TiSnS2Se2 in Imm2; PET-OMAD-S (machine-learned potential); bulk elastic modulus 37 GPa
SrAu2Al3 in P6/mmm; HSE; bulk elastic modulus 85 GPa